## clean surface of Al2O3 in the amorphous phase, W atom (in F5W; bonded to 5 F, and to 2 O of the surface) of reacted WF6 (split into F5W (on Al and O) and F (on Al)), coverage 0.90 × 10¹⁴ cm⁻²
HSE06 ΔSCF on r²SCAN+rVV10 geometries results
remark: its lab check passed, but had no case like this; one small patch, and a learned potential made the glass; its calibration, in a metal, may not carry over; other products may be lower; less sure, as electrons probably drifted into a level that the hole pulls down; functionals disagree widely; less sure for a transition metal in a compound
W 4f7/2 binding energy (referenced to the vacuum level of the adsorbate-free surface, calibrated to one measured line): 43.89 eV

## bare W(110), surface W atom (bonded to 10 W, and to 2 C of the adsorbate; level with the adsorbate-free surface's top heavy atom; one of 2 alike) beside intact adsorbed RuCp2, coverage 0.88 per nm²
r²SCAN ΔSCF on r²SCAN+rVV10 geometries results
remark: its lab check passed, but had no case like this; partly dissociated, with a bond stretched by over 18%
EB(W 4f7/2) (EF = 0, calibrated to one experimental line): 31.07 eV
W 4f7/2 binding energy shift relative to the substrate peak: -0.32 eV
W 4f7/2 initial-state shift vs. the substrate line: -0.24 eV
W 4f7/2 final-state shift vs. the substrate line: -0.08 eV

## clean wz-ZnO(10-10) surface, W atom (in F5W; bonded to 5 F, and to O of the surface) of the adsorbed product of the step WF6 → WF5* + F*, coverage 0.75 × 10¹⁴ cm⁻²
r²SCAN ΔSCF on r²SCAN+rVV10 geometries results
remark: its lab check passed, but had no case like this; its calibration, in a metal, may not carry over; the product may have lower forms; less sure, as electrons probably drifted into a level that the hole pulls down; functionals disagree widely; less sure for a transition metal in a compound
W 4f7/2 binding energy (referenced to the vacuum level of the adsorbate-free surface, calibrated to one measured line): 41.82 eV

## pristine Ru(0001), W atom (in Cl4W; bonded to 4 Cl, and to 3 Ru of the surface) of reacted WCl6 (split into Cl4W (on Ru) and 2 × Cl (on Ru)), coverage 0.99 × 10¹⁴ cm⁻²
r²SCAN ΔSCF on r²SCAN+rVV10 geometries results
remark: its lab check passed, but had no case like this; its calibration, in a metal, may not carry over; other products may be lower; less sure for a transition metal in a compound
EB(W 4f7/2) (EF = 0, calibrated to one experimental line): 32.16 eV

## low-cristobalite SiO2 (101) facet terminated by single silanols at 4.9/nm², W atom (in F4H3N2W; bonded to 4 F and 2 N, and to O of the surface) of the adsorbed product of the step O-WF5* + N2H4 → O-WF4(NHNH2)* + HF (earlier: WF6 binds at O-H and loses F as HF), coverage 0.61 × 10¹⁴ cm⁻²
r²SCAN ΔSCF on r²SCAN+rVV10 geometries results
remark: its lab check passed, but had no case like this; its calibration, in a metal, may not carry over; the product may have lower forms; less sure, as electrons probably drifted into a level that the hole pulls down; functionals disagree widely; less sure for a transition metal in a compound
W 4f7/2 binding energy (referenced to the vacuum level of the adsorbate-free surface, calibrated to one measured line): 42.52 eV

## amorphous InGaZnO4 with 6.9 OH per nm², W atom (in F4W; bonded to 4 F, and to 2 O of the surface) of the adsorbed product of the step O-H* + O-WF5* → (O)2WF4* + HF (earlier: WF6 binds at O-H and loses F as HF), coverage 0.86 per nm²
PBEsol ΔSCF on r²SCAN+rVV10 geometries results
remark: its lab check passed, but had no case like this; one small patch, and a learned potential made the glass; the surface is metastable, as it has a lower form; its calibration, in a metal, may not carry over; the product may have lower forms; less sure, as electrons probably drifted into a level that the hole pulls down; functionals disagree widely; less sure for a transition metal in a compound
W 4f7/2 binding energy (referenced to the vacuum level of the adsorbate-free surface, calibrated to one measured line): 41.03 eV